Simulation summary

r2SCAN meta-GGA predicts that a FePtPdNi(11-20) slab in No. 160 (4.0 Å thick film) has a theoretical energy gap of 0.00 eV.
DFT (PBEsol) gives a MgTiTa(110) slab in No. 129 (6.9 Å thick film) a surface energy γ of 1.78 J/m².
HSE06 hybrid DFT predicts that the (001) surface of AlVO4 (aluminium vanadate) in No. 12 (18.1 Å thick film) has an electron affinity (EA) of 4.57 eV.
HISS gives LaCu2F6 in No. 12 a theoretical energy gap of 0.00 eV.
r2SCAN+rVV10 predicts that In7AlP6As2 in No. 160 has a theoretical max. energy gap near E_F of 0.677 eV and a theoretical energy gap between occupied and unoccupied states of 0.677 eV.
r2SCAN+rVV10 gives substitutional P on the O site (P_O) (site 5 of 5) in orthorhombic PZO (1/24 substitution) an energy of substitution of 6.16 eV.
HSE06 hybrid DFT predicts that substitutional Ag on the Hg site (Ag_Hg) in HgCr2Se4 (mercury chromium selenide) in No. 141 (1/4 substitution) has a density of electronic states g(E) within roughly 0.4 eV on either side of the Fermi level of 0.174 states/eV per atom, a spin polarization near the Fermi level of 45.10 %, a net spin magnetisation per cell of 23.1 Bohr magnetons and a maximum atom-resolved spin moment of 3.169 Bohr magnetons.
r2SCAN meta-GGA predicts that TaIr3Al2 in No. 123 has a density of electronic states g(E) within roughly 0.4 eV on either side of the Fermi level of 0.287 states/eV per atom.
r2SCAN meta-GGA predicts that IrRh3Al12 in No. 44 has a density of electronic states g(E) within roughly 0.4 eV on either side of the Fermi level of 0.188 states/eV per atom and an enthalpy of mixing ΔH_mix from the P63/mmc end members IrAl3 and RhAl3 of 2.045 meV/atom.
r2SCAN meta-GGA gives V4MoWNi2 in No. 65 a density of electronic states g(E) within roughly 0.4 eV on either side of the Fermi level of 1.156 states/eV per atom and an enthalpy of mixing ΔH_mix from the P4/mmm end members V2MoNi and V2WNi of 0.358 meV/atom.
mBEEF gives Pd5ZnBi in No. 123 a density of electronic states g(E) within roughly 0.4 eV on either side of the Fermi level of 0.517 states/eV per atom.
HISS predicts that an IrAl2(10-10) slab in No. 189 (6.1 Å thick film) (remark: doubtful) has a work function of 4.75 eV.
HSE12s predicts that a VHfNbC3(11-20) slab in No. 156 (6.2 Å thick film) has a theoretical energy gap of 0.00 eV.
r2SCAN+SOC predicts that a LaCu2GaSn(100) slab in No. 129 (4.4 Å thick film) (remark: doubtful: the cells may differ in a second way, such as a distortion that only some of them made, so their differences needn't come from the stated change) has a work function of 4.11 eV.
PBEsol+DMFT gives substitutional La on the Ta site (La_Ta) in L21 TaCo2Al (1/8 substitution) a maximum long-time d-shell magnetic moment in the paramagnetic phase of 0.553 Bohr magnetons and a maximum equal-time d-shell moment of 1.471 Bohr magnetons.
DFT (PBEsol) gives a CrCo5(010) slab in No. 38 (7.4 Å thick film) (remark: doubtful: the cells may be in different spin or electronic states, so their differences needn't come from the stated change) a magnetic moment of 0.91 Bohr magnetons per atom.